{"formula": "Au4Ga3Bi3", "sg": "No. 156", "xc": "HSE06", "enthalpy of formation [eV per atom]": -0.08}
{"formula": "BaCaZr2O6", "sg": "P4/mmm", "xc": "SevenNet-0 (machine-learned potential)", "enthalpy of formation [eV per atom]": -3.18}
{"formula": "In3Ga3PSb5", "sg": "Pmm2", "xc": "LDA", "remark": "doubtful: it includes the strain energy of another functional's geometry", "enthalpy of formation [eV per atom]": 0.02}
{"formula": "SnPt2MoS8", "sg": "No. 10", "xc": "LDA", "remark": "doubtful: it includes the strain energy of another functional's geometry", "enthalpy of formation [eV per atom]": -0.58}
{"formula": "Sr2As2O2S3", "sg": "No. 12", "xc": "r²SCAN", "enthalpy of formation [eV per atom]": -1.62}
{"formula": "Cs2MgSnTe4", "sg": "No. 121", "xc": "PET-MAD-S 1.6 (machine-learned potential)", "enthalpy of formation [eV per atom]": -0.97}
{"formula": "TaV2N3", "sg": "No. 155", "xc": "r²SCAN", "enthalpy of formation [eV per atom]": -1.33}
{"formula": "Pb5SnS5Se", "sg": "No. 156", "xc": "LDA", "remark": "doubtful: it includes the strain energy of another functional's geometry", "enthalpy of formation [eV per atom]": -0.58}
{"formula": "AuSnBi", "sg": "No. 70", "xc": "SG4", "remark": "doubtful: it includes the strain energy of another functional's geometry", "enthalpy of formation [eV per atom]": -0.10}
{"formula": "TaWIrRh5", "sg": "No. 38", "xc": "PET-OMat-S (machine-learned potential)", "enthalpy of formation [eV per atom]": -0.47}
{"formula": "ordered In0.5Al0.5Te", "sg": "No. 140", "case": "input structure in space group C2/c", "xc": "r²SCAN", "enthalpy of formation [eV per atom]": -0.47}
{"formula": "InAl3As3Bi", "sg": "No. 38", "xc": "r²SCAN", "enthalpy of formation [eV per atom]": -0.39}
{"formula": "Li4RhAg3", "sg": "R-3m", "xc": "HSE06", "enthalpy of formation [eV per atom]": -0.16}
{"formula": "Ti2Nb2CN", "sg": "No. 156", "xc": "RPA@r2SCAN", "enthalpy of formation [eV per atom]": -0.86}
{"formula": "Hf5Si2N3", "sg": "No. 166", "xc": "PBEsol", "enthalpy of formation [eV per atom]": -1.36}
{"formula": "Zr4GaPbC2", "sg": "P-6m2", "xc": "PBEsol", "enthalpy of formation [eV per atom]": -0.79}